Formula & Case & Method & Remark & Result \\
\hline
InGaZnO4 (amorphous, low density, 5.53 g/cm³) & O atom (bonded to 3 In; 3.28 Å from the defect) at an O vacancy (charge +2; the missing O was bonded to 3 In and 1 Ga; nearest metals In at 1.7 Å, Ga at 2.5 Å, In at 2.5 Å, In at 2.6 Å and Zn at 3.0 Å) & r2SCAN & such values missed their lab check; a learned potential made the glass; includes a lasting rearrangement of the glass; the sign means little, as η is near 1 & ¹⁷O QCC (C_Q) 4.92 MHz; asymmetry ηQ of the quadrupole coupling tensor 0.91 \\
amorphous multicomponent oxide with In, Ga and Zn cations in a mole ratio of 5:1:3 & O atom (bonded to 2 In and 1 Ga at 1.91 to 2.15 Å), quenched sample no. 3, free of defects & HSE06 on r2SCAN geometries & such values missed their lab check; a learned potential made the glass & ¹⁷O QCC (C_Q) 5.63 MHz \\
amorphous In-Ga-Zn oxide (In:Ga:Zn = 1:4:1) & O atom (bonded to 3 Ga; 2.76 Å from the defect) at an O vacancy holding one H (charge +1; as H on metal; the missing O was bonded to 1 In and 2 Ga; nearest metals Ga at 1.7 Å, Ga at 1.9 Å, In at 2.2 Å, Ga at 3.4 Å and In at 3.4 Å) & HSE06 on r2SCAN geometries & such values missed their lab check; a learned potential made the glass & ¹⁷O QCC (C_Q) 5.95 MHz \\
indium zinc oxide (amorphous, 5 In per 1 Zn) & O atom (bonded to 4 In; 3.98 Å from the defect) at an O vacancy (charge +2; the missing O was bonded to 1 In and 2 Zn; nearest metals In at 2.4 Å, Zn at 2.4 Å, Zn at 2.7 Å, In at 3.6 Å and In at 3.7 Å) & HSE06 on r2SCAN geometries & such values missed their lab check; a learned potential made the glass & ¹⁷O QCC (C_Q) -2.38 MHz \\
amorphous multicomponent oxide with In, Ga and Zn cations in a mole ratio of 3:1:1 & O atom (bonded to 4 In; 2.81 Å from the defect) at interstitial H (charge -1; as H on metal; nearest metals In at 1.8 Å, In at 2.2 Å, Ga at 2.9 Å, In at 3.0 Å and Zn at 3.7 Å) & HSE06 on r2SCAN geometries & such values missed their lab check; a learned potential made the glass; usually not the lowest form at this charge; includes a lasting rearrangement of the glass & ¹⁷O QCC (C_Q) 4.19 MHz \\
amorphous multicomponent oxide with In, Ga and Zn cations in a mole ratio of 1:2:1 & O atom (bonded to 1 In, 1 Ga and 2 Zn at 1.86 to 2.49 Å), quenched sample no. 1, free of defects & r2SCAN with semicore states & such values missed their lab check; a learned potential made the glass & ¹⁷O QCC (C_Q) -4.14 MHz \\
amorphous multicomponent oxide with In, Ga and Zn cations in a mole ratio of 2:1:1 & O atom (bonded to 1 In, 1 Ga and 2 Zn at 1.83 to 2.19 Å), quenched sample no. 4, free of defects & r2SCAN with semicore states & such values missed their lab check; a learned potential made the glass & ¹⁷O QCC (C_Q) -0.92 MHz \\
amorphous multicomponent oxide with In, Ga and Zn cations in a mole ratio of 2:2:1 & O atom (bonded to 2 In, 1 Ga and 1 Zn at 1.85 to 2.42 Å), quenched sample no. 7, free of defects & r2SCAN with semicore states & such values missed their lab check; a learned potential made the glass; the sign means little, as η is near 1 & ¹⁷O QCC (C_Q) 2.36 MHz \\